First-principles data

Crystal  System  Method  Remark  Change in hafnium 4f binding energy from its perfect-crystal value [eV]  Hf 4f BE shift due to initial-state effects, relative to the perfect lattice [eV]  Final-state relaxation contribution to the Hf 4f BE shift from the perfect-lattice value [eV]
m-HfO2  Va_O–Va_Hf center, charge -2, on the O site with 3 Hf at 2.04 to 2.14 Å, atom: Hf with 6 O at 1.92 to 2.25 Å, 2.3 Å from the defect  r2SCAN ΔSCF  such values missed their lab check, which had only other elements; the frozen core may make Hf's shifts 10 to 20% too large  -0.46  -0.47  0.01